MACE-MPA-0 (machine-learned potential) gives Ge5SiC in Imm2 a bulk modulus K of 79 GPa. r²SCAN predicts that zinc blende ZnS has a bulk modulus K of 80 GPa. When ZnS (F-43m) is measured, the bulk modulus is 76.37 GPa (zincblende). PBEsol gives MgSc$_{4}$Zr in #123 a bulk modulus K of 59 GPa. PBEsol predicts that Sc$_{2}$CuGa$_{3}$ in #156 has a bulk modulus K of 96 GPa. EAM (force field) predicts that PtNi$_{3}$Al$_{6}$ in #156 has a bulk modulus K of 82 GPa. r²SCAN predicts that BaMnIn$_{3}$ in #221 has a bulk modulus K of 44 GPa. r²SCAN gives Cs2NaLiTeSe in I212121 a bulk modulus K of 18 GPa. MACE-MPA-0 (machine-learned potential) predicts that Sc$_{4}$Ti$_{2}$Zn$_{7}$ in #160 has a bulk modulus K of 78 GPa. SevenNet-l3i5 (machine-learned potential) gives Ta$_{3}$Nb$_{4}$ in #139 a bulk modulus K of 186 GPa. r²SCAN predicts that ordered LaPd$_{2}$Zn$_{1.5}$Hg$_{0.5}$ in #21 has a bulk modulus K of 93 GPa. PBEsol gives CdGePAs in I212121 a bulk modulus K of 67 GPa. PET-OMat-S (machine-learned potential) gives Hf$_{2}$PdNi$_{3}$Al$_{2}$ in #156 a bulk modulus K of 150 GPa.